HSE06//r²SCAN+rVV10 gives the removal of one surface atom as H2O(g) on rearranged form of amorphous Al2O3 with OH, after adsorbing 3.6 HF per nm² (1.11 nm² cell) (remark: not checked against measurements; a rebuilt layer, which a real surface needn't reach; an upper bound; one patch of a glass that a learned potential made) a lowest-energy removal cost among the sites examined, any ligands taken off the surface of 0.60 eV.
rev-vdW-DF2 gives gaseous La(diglyme)(hfac)3 (from the crystal with space group P21/c, 4 formula units per primitive cell, hypothetical packing copied from the Pr analogue, an ordered model of a disordered crystal) a molecular dipole moment of 8.83 D and an average length of the La–O bonds of 2.548 Å.
PBEsol on r²SCAN geometries gives Ti on Ta's site in amorphous TaC (mean over sites) (remark: not checked against measurements; a learned potential made the glass; sites were chosen for an easy hop of the host's atom) an energy gained on bringing a Ta vacancy from far away to a neighbouring site of -0.09 eV, an E$_m$ into a neighbouring V_Ta of 0.96 eV and an excess activation energy of vacancy-mediated hopping over Ta's own (hop barrier difference less vacancy binding) of -0.44 eV.
r²SCAN with semicore states gives an O atom (bonded to 1 In and 2 Zn at 1.88 to 2.04 Å) in In-Ga-Zn oxide (amorphous, 3:1:2 metal atomic ratio) (sample 5, generated by quenching, no defect introduced) (remark: such values missed their lab check; a learned potential made the glass) a nuclear quadrupole coupling constant C_Q of ¹⁷O of 4.00 MHz.
DFT (LDA) predicts that Al–Ga co-doped polar o-phase Hf$_{0.5}$Zr$_{0.5}$O$_2$ (Pca2_1) with Al on 3.12% and Ga on 3.12% of cation sites, compensated by vacancies on 1.56% of O sites (no applied stress, Hf$_{15}$Zr$_{15}$AlGaO$_{63}$ quasirandom supercell (one configuration), homogeneous reversal via polar-spacer layer interchange) (remark: not checked against measurements) has a ΔE$_{sw}$ (switching barrier) of 44.9 meV per formula unit, an E$_{reversed}$ − E$_{initial}$ (dopants fixed in place) of 26.6 meV per formula unit and a P$_s$ along c (ΔP/2) of 48.2 μC/cm2.
dielectric-dependent range-separated hybrid r²SCAN gives intralayer interstitial Ni in free-standing monolayer PtSe$_2$ (1T phase) a most stable charge state for E$_F$ at midgap of 0.00 e, a highest stable charge state of 1 e and a lowest thermodynamically stable charge state of -1 e.
RPBE predicts that pseudomorphic Nb on Pd(100) (remark: the same calculation in r2SCAN+rVV10 missed its lab check on wetting; the program warned about an electronic state; the slab's magnetism may be an artefact) has a ΔE per atom for adding monolayer 1 from unstrained bulk metal (< 0 for wetting) of 0.21 eV, a ΔE per atom for adding monolayer 2 from unstrained bulk metal of -0.34 eV, a ΔE per atom for adding monolayer 3 from unstrained bulk metal of 0.28 eV, a first-monolayer wetting energy per unit area relative to the bulk metal (negative = wetting) of 0.43 J/m^2, a binding energy per atom of the first monolayer relative to free atoms (positive = bound) of 6.17 eV and an overlayer-to-subsurface energy difference per atom, E$_{sub}$ − E$_{surf}$, for the first ML capped by one substrate layer of -1.36 eV.
hybrid DFT (HSE06) predicts that the $\mathrm{Re_{Hf}}$ defect in monoclinic HfO$_2$ (P2$_1$/c, No. 14) (energetically preferred configuration in each charge state) (remark: the supercell may bias an open shell's anisotropy; not checked against measurements) has a change in defect formation energy at -1.5% volumetric strain under hydrostatic deformation, charge state -1, Fermi level at the VBM of 41 meV, a change in defect formation energy at +1.5% volumetric strain under hydrostatic deformation, charge state -1, Fermi level at the VBM of -18 meV, a change in defect formation energy at -2% biaxial strain in the (001) plane for charge state -1, with the Fermi level at the VBM of 2 meV, a change in defect formation energy at +2% biaxial strain in the (001) plane for charge state -1, with the Fermi level at the VBM of -1 meV, a formation energy change ΔE$_{form}$ at the VBM for defect charge -1 (uniaxial stress ∥ [100], -1% strain) of 58 meV and a formation energy change ΔE$_{form}$ at the VBM for defect charge -1 (uniaxial stress ∥ [100], +1% strain) of -58 meV.
hybrid DFT (HSE06) predicts that ZrNCl (β form, freestanding monolayer) with N in place of one Cl atom (remark: one charge is never the lowest in HSE06 (negative U); such values missed their lab check) has an acceptor ionization energy (0/1-) of 2.50 eV, a charge-state transition level (0/1-) under the CBM of 0.39 eV, an absolute (0/-1) transition level (vacuum level = 0) of -4.93 eV, a charge-state transition level (1-/2-) referenced to the VBM of 1.79 eV, a charge-state transition level (1-/2-) under the CBM of 1.11 eV and an absolute (-1/-2) transition level (vacuum level = 0) of -5.64 eV.
PBE0-D3(BJ)//ωB97X-D3(BJ) predicts that gaseous SiH3(nPr) (name: propylsilane) (remark: not checked against measurements) has a vertical ionization energy of 10.45 eV and an AIE of 9.48 eV.
DFT-PBEsol predicts that tetragonal LuOs$_2$Si$_2$ (I4/mmm, No. 139) (at the r2SCAN equilibrium geometry) has a ⟨v$_F$⟩ of 5.34 ×10⁵ m/s.
DFT (r2SCAN) gives monolayer SnSe in the SnS structure (paraelectric structure with the lattice parameters of the polar phase, at a biaxial strain of -1%) (remark: not checked against measurements) a total-energy difference E − E(polar) of 120.65 meV per 4-atom cell.
r²SCAN+rVV10 gives a freestanding (111)-oriented ZrO$_2$ thin film 3 cation layers thick, cut from the ferroelectric orthorhombic Pca2_1 phase (spontaneous polarization along c, positive termination takes up 1 OH⁻ and negative termination 1 H⁺, both per 46 Å²) (remark: the same calculation in HSE06 missed its lab check; sensitive to the arrangement of H; the k-mesh can miss a band edge) a bulk-referenced IP on the positive side of the polarization of 6.91 eV and an IP (bulk VBM, P⁻ surface) of 6.57 eV.
DFT (LDA) predicts that Hf$_{0.5}$Zr$_{0.5}$O$_2$ in the monoclinic P21/c structure, Si content 3.12% of cation sites, uncompensated oxygen-vacancy content 1.56% of oxygen sites (no applied stress, one SQS realization with cell contents Zr$_{16}$Hf$_{15}$SiO$_{63}$) (remark: not checked against measurements; the gap is narrow, which makes responses unsure) has a mean static dielectric constant at fixed strain of 19.2, a direction-averaged optical permittivity of 5.51, a smallest eigenvalue of the static ε$_r$ tensor at zero strain change of 15.6, a middle principal static relative permittivity at fixed strain of 19.5 and an ε$_{max}$^S (static, largest principal value) of 22.5.
ωB97X-D3(BJ) predicts that gaseous SiHCl⁺ (doublet, cation of: chlorosilylene) has a harmonic frequency ω_1 (of 3 modes, lowest first) of 645 cm⁻¹, a harmonic frequency ω_2 (of 3 modes, lowest first) of 697 cm⁻¹ and a harmonic frequency ω_3 (of 3 modes, lowest first) of 2110 cm⁻¹.
ωB97M-V/C-PCM//B3LYP-D4 with no outer waters predicts that the aqueous equilibrium [Pt(H2O)4]²⁺ + C2H2N3⁻ ⇌ [Pt(C2H3N3)(OH)(H2O)2]⁺ + H2O (ligand, in any protonation state: 1,2,4-triazole) (remark: the same calculation in ωB97M-V/SMD missed its lab check) has a log₁₀ K$_{bind}$ (25 °C) of 34.4.